Calculated properties

transition-state theory on HSE06-D3(BJ)//r²SCAN+rVV10 predicts that pivalic acid adsorbed on amorphous HfO2 surface with an OH density of 6.7 nm⁻² (in-plane cell area 1.19 nm²) (remark: not checked against measurements; one patch of a glass that a learned potential made) has an Arrhenius activation energy for molecular desorption (250 °C) of 1.55 eV, a log10 of the molecular desorption rate constant in s⁻¹ at 150 °C of -0.4, a log10 of the molecular desorption rate constant in s⁻¹ at 250 °C of 3.2, a log10 of the molecular desorption rate constant in s⁻¹ at 350 °C of 5.6 and a log10 of the molecular desorption rate constant in s⁻¹ at 450 °C of 7.3.